step CH3OH* → CH2OH* + H* on TMM-precovered Ru(10-15) (2.2 TMM/nm²), 1.35 nm² cell, tmm: trimethylenemethane
functional: rev-vdW-DF2
remark: this method missed its lab check on clean surfaces' barriers; the layer has a lower arrangement that the search missed; the barrier may be far too high, as the path may not begin at the reactant's lowest pose; counts from the reactant's rearranged layer; the top may be too high, as its layer is in a higher form than the reactant's; the search may have missed a lower arrangement of the layer
coverage-induced shift of the transition-state energy from its clean-surface value, both relative to the gas phase: 0.44 eV

reaction Ti(N(CH3)2)2Cl2* → Ti(CH3NCH2)(N(CH3)2)Cl2* + H* on Si-terminated C54-TiSi2(111) precovered with 5.1 I per nm², in-plane cell area 1.36 nm²
functional: r2SCAN+rVV10//rev-vdW-DF2
remark: the same calculation in rev-vdW-DF2 missed its lab check on clean surfaces' barriers; it binds differently on the clean surface
coverage-induced shift of the transition-state energy from its clean-surface value, both relative to the gas phase: 1.19 eV